DFT results

- gas-phase dissociation Mo(NtBu)Cl2 → MoCl2 + NtBu: ωB97M-V//ωB97X-D3(BJ) (remark: not checked against measurements) bond dissociation energy (BDE) at 0 K 4.78 eV
- GaN (P63mc), wurtzite structure, under a constant hydrostatic pressure of 8 GPa, in tension along [0001], other stresses relaxed, stress and strain counted from the hydrostatic state: r2SCAN meta-GGA H(ε = 1%) − H(ε = 0) in tension 1.2 meV/atom, H(ε = 2.5%) − H(ε = 0) in tension 8.0 meV/atom, H(ε = 5%) − H(ε = 0) in tension 32.3 meV/atom, H(ε = 7.5%) − H(ε = 0) in tension 71.7 meV/atom, H(ε = 10%) − H(ε = 0) in tension 124.5 meV/atom, H(ε = 12.5%) − H(ε = 0) in tension 188.5 meV/atom
- O-site F in amorphous In-Zn mixed oxide ([In]:[Zn] = 1:1), at an O site originally bonded to Zn at 1.95 Å, In at 2.07 Å, Zn at 2.08 Å, In at 2.14 Å: HSE06 (relaxed in HSE06) (remark: a learned potential made the glass; not checked against measurements; one site in one model; the ion has left its site, so it's more like an interstitial near a neutral vacancy) (1+/1-) thermodynamic transition level below the conduction band edge -1.37 eV
- electron-impact fragmentation of CHCl$_{2}$I gas into the cation CHClI⁺ and the atomic anion Cl⁻: ωB97M-V//ωB97X-D3(BJ) (remark: not checked against measurements) thermochemical reaction threshold ΔE(0 K) 7.56 eV
- bare Pnma-NiSi(010) (shortest cell edge along b), surface Ni atom (bonded to 4 Si, and to Br of the adsorbate; 0.2 Å above the adsorbate-free surface's top heavy atom) beside reacted SiBr4 (split into Br3Si (on Ni and Si) and Br (on Si)), coverage 0.89 per nm²: r²SCAN ΔSCF on r²SCAN+rVV10 geometries (remark: its lab check passed, but had no case like this; the thin slab distorts; the surface is metastable, as it has a lower form; other products may be lower) XPS chemical shift of Ni 2p3/2 from the substrate component -0.85 eV, ΔBE_initial(Ni 2p3/2) vs. substrate peak -0.86 eV, final-state contribution to the Ni 2p3/2 core-level shift relative to the substrate peak 0.01 eV
- gas-phase dissociative electron attachment e⁻ + SiMeCl → SiCl⁻ + CH3: PBE0-D3(BJ)//ωB97X-D3(BJ) (remark: not checked against measurements) thermochemical reaction threshold ΔE(0 K) 1.74 eV
- aqueous half-reaction [MoF2(OH)2(H2O)2] + H⁺ + e⁻ ⇌ [MoF2(OH)(H2O)3]: ωB97M-V/SMD//B3LYP-D4 with no outer waters (remark: this method missed its lab check; the method's mean absolute error on like measurements is 0.49 V) standard electrode potential vs SHE -0.18 V
- the reaction CH2CHCHCO* → CHCHCHCO* + H* on Rh(211): optB88-vdW//rev-vdW-DF2 (remark: not checked against measurements) ΔE$_{rxn}$ (species adsorbed separately) -0.02 eV
- dissociation of NiPr$_{2}$ into (CH$_{3}$)$_{2}$CHNC(CH$_{3}$)$_{2}$ and H in the gas phase, parent molecule: diisopropylaminyl radical: B2GP-PLYP-D3(BJ)//ωB97X-D3(BJ) (remark: not checked against measurements) bond dissociation energy (BDE) at 0 K 1.13 eV
- amorphous SiO2 with 4.1 OH per nm², reaction O-H* + SiH4 → O-SiH3* + H2, 1.45 nm² cell: r²SCAN+rVV10 (remark: this method missed its lab check on barriers; one patch of a glass that a learned potential made; the slab has a lower form) activation barrier from the adsorbed state 1.50 eV, ΔE$_{TS}$ (vs. separated reactants) 1.17 eV
- gas-phase dissociation BH2(NHMe) → BH2 + NHMe: r²SCAN-D4//ωB97X-D3(BJ) (remark: not checked against measurements) bond dissociation energy (BDE) at 0 K 5.55 eV
- amorphous InGaZnO4 (cooled at 270 K/ps), O atom (bonded to 3 In and 1 Ga; 3.33 Å from the defect) at an O vacancy (charge 0; the missing O was bonded to 1 In and 2 Ga; nearest metals Ga at 1.7 Å, In at 2.0 Å, Ga at 2.1 Å, Ga at 3.0 Å and Zn at 3.3 Å): r2SCAN meta-GGA (remark: such values missed their lab check; a learned potential made the glass) ¹⁷O quadrupole coupling constant (C_Q) 2.67 MHz, asymmetry η$_{Q}$ of the quadrupole coupling tensor 0.66